DFT results

Task: estimate the r2SCAN + SOC result for electrons in Li2Sr6Cr2ON8 (space group P-1).
Answer: Seebeck coefficient (1e+18 cm⁻³ doping, 600 K) -714 uV/K, Seebeck coefficient (1e+19 cm⁻³ doping, 600 K) -516 uV/K, Seebeck coefficient (1e+20 cm⁻³ doping, 600 K) -320 uV/K and Seebeck coefficient (1e+21 cm⁻³ doping, 600 K) -141 uV/K